Calculated properties

Within GGA-PBE, ordered In₁.₅Al₀.₅O₃ [R3] is found to have a calculated maximum gap around the Fermi energy of 1.629 eV and a calculated ε(lowest unoccupied) − ε(highest occupied) of 1.629 eV.